compound; space group; case; method; remark; formation enthalpy [eV]
Al₂PAs; Pmn2₁, #31; neutral As_{P}, 32-atom supercell, elemental reference states; r2SCAN; doubtful: it includes the strain energy of another functional's geometry; 0.25
NiCuAl5; R3m; neutral Al vacancy (site 3 of 5), 28-atom cell, from the pure elements; PBEsol; -; 0.90
In₂AlP₂Sb; Imm2, #44; neutral V_{Al}, 30-atom supercell, elemental reference states; PBEsol; -; 2.60
SrAl₄; I4/mmm, #139; neutral V_{Sr}, 25-atom supercell, Sr-rich conditions; r2SCAN; doubtful: it includes the strain energy of another functional's geometry; 2.86
BiTe; P3̄m1, #164; neutral V_{Bi} (site 1 of 3), 36-atom supercell, Te-rich conditions; PBE+D3(BJ); doubtful; 1.58
L12 PdAu₃; Pm3̄m, #221; neutral V_{Pd}, 32-atom supercell, Pd-rich conditions; SevenNet-l3i5 (machine-learned potential); -; 0.99
Ga₂Al₂PAs₃; P3m1, #156; neutral Pᵢ, 32-atom supercell, elemental reference states; PBE; -; 2.55
Sc2InGaO6; R3; neutral Sc vacancy (site 1 of 2), 40-atom cell, from the pure elements; r2SCAN; -; 14.06
SnO2; P42/nmc; neutral F interstitial, 24-atom cell, Sn-rich; PW91; doubtful: it includes the strain energy of another functional's geometry; 1.19
BaSrTiO₄; I4mm, #107; neutral V_{Ba}, 35-atom supercell, elemental reference states; PBEsol; -; 8.09
AlBNP; P6̄m2, #187; neutral B_{Al}, 48-atom supercell, elemental reference states; RPBE; doubtful: it includes the strain energy of another functional's geometry; 0.70
GeSi3O8; Cmmm; neutral Si vacancy (site 2 of 2), 24-atom cell, from the pure elements; MACE-MPA-0 (machine-learned potential); -; 13.33
zinc-blende AlAs; -; neutral Al_{As}, 54-atom supercell, Al-rich conditions; SevenNet-l3i5 (machine-learned potential); -; 1.85
Al₂AsSb; R3m, #160; neutral Sb_{As}, 28-atom supercell, elemental reference states; revTPSS; doubtful: it includes the strain energy of another functional's geometry; 0.48
RuO2; P42/mnm; neutral C interstitial, 24-atom cell, Ru-rich; PBEsol; -; 3.36
Nb₂WCrN₂; P4mm, #99; neutral Nb_{W}, 24-atom supercell, elemental reference states; PET-OMAD-S (machine-learned potential); -; -0.23